r²SCAN predicts that H as an interstitial at the interface of TiSi(001) on Si(111) (1.95×10¹⁴ per cm²) (remark: an idealized interface; this method failed its lab check) has an electron barrier of 0.21 eV and a hole barrier of 0.56 eV.
HSE06 gives C in place of Si at the interface of Ag(111) on Si(111) (1.95×10¹⁴ per cm²) (remark: an idealized interface; the same calculation in r2SCAN failed its lab check) a segregation energy (from the interior of Si) of -0.16 eV and a shift of the electron barrier (doped less clean) of -0.08 eV.
r²SCAN gives Ti₂AlC on InP(110) an interface energy of -0.27 J/m².
r2SCAN+rVV10 predicts that the cubic Pd₁₃Te₃(100)/cubic YNiBi(100) interface (remark: this method failed a lab check: work of separation) has a work of separation of 2.51 J/m².
r2SCAN+rVV10 with HSE06 band edges gives a fcc Cu(100)/orthorhombic CaSO₄(010) stack (remark: this method failed a lab check: a barrier's change between two metals on one substrate) an electron barrier of 3.62 eV and a hole barrier of 4.60 eV.
r2SCAN+rVV10 with HSE06 band edges predicts that a tetragonal CrO₂(100)/cubic BaS(100) stack (remark: this method failed a lab check: a barrier's change between two metals on one substrate) has an electron barrier of 2.73 eV and a hole barrier of 0.34 eV.
r²SCAN gives amorphous SiO2/largely crystalline HfO2 with an oxide layer of La, at 3.6×10¹⁴ cations/cm² (remark: a learned potential made the glass; this method failed its lab check) a threshold shift of -0.358 V, an added thickness of 1.508 Å and an energy per cation from its crystalline oxide of -0.604 eV.
r2SCAN+rVV10 with HSE06 band edges gives Ru(0001) on C(111) (diamond structure) an electron barrier of 4.00 eV.
r2SCAN+rVV10 gives I41md TaP(001) on Pna21 MgGeN2(100) a shortest distance across of 1.98 Å and an interface dipole of 0.90 eV.
r²SCAN gives Al₃W/HfSiO₄ (remark: a learned potential made the glass; this method failed a lab check: effective work function on HfO₂) an effective work function of 3.878 eV.
r2SCAN+rVV10 gives the rhombohedral Bi(0001)/tetragonal Ga₂AsP(100) [zincblende (110)] interface a shortest distance across of 2.92 Å and an interface dipole of -0.62 eV.
r2SCAN+rVV10 with HSE06 band edges gives a tetragonal Zr₅Te₄(100)/cubic antiperovskite Ca₃PN(110) stack (remark: this method failed a lab check: a barrier's change between two metals on one substrate) an electron barrier of 1.58 eV and a hole barrier of 0.04 eV.
r2SCAN+rVV10 with HSE06 band edges predicts that monolayer WSSe (S side down) on ZrSiTe (remark: this method failed a lab check: a barrier's change between two contacts, against spectra) has an electron barrier of 0.934 eV and a hole barrier of 0.996 eV.
r²SCAN predicts that Nb3Pb on 6H-SiC(000-1) has an interface energy of 1.28 J/m².
r2SCAN+rVV10 predicts that the orthorhombic MoP₂(010)/scheelite-type ZrGeO₄(001) interface has a shortest distance across of 1.71 Å and an interface dipole of 0.66 eV.
r2SCAN+rVV10 with HSE06 band edges predicts that the cubic CdF₂(110)/tetragonal CuBSe₂(101) interface has a valence offset (film less substrate) of -4.35 eV and a conduction offset (film less substrate) of -1.47 eV.